| Formula | Space group | Functional | Unscreened plasma frequency [eV] | RMS Fermi velocity [×10⁵ m/s] | ρλ [×10⁻¹⁶ Ω m²] | Minimum plasma frequency [eV] | Maximum Drude plasma frequency [eV] | ρλ product along the best axis [×10⁻¹⁶ Ω m²] |
|---|---|---|---|---|---|---|---|---|
| Sr2MnIr3Ge4 | P-4m2 | r2SCAN | 3.68 | 4.12 | 16.2 | 1.56 | 4.38 | 11.7 |
| Sc7Rh2Se2 | Imm2, no. 44 | r2SCAN | 1.50 | 1.62 | 40.1 | 1.05 | 2.11 | 21.9 |
| Nb5Ga2Ge | I4/mcm, no. 140 | r2SCAN | 3.16 | 3.94 | 20.1 | 2.82 | 3.32 | 17.7 |
| Nb3MnGa2C2 | P3m1, no. 156 | r2SCAN | 3.30 | 3.93 | 20.6 | 2.01 | 3.78 | 16.6 |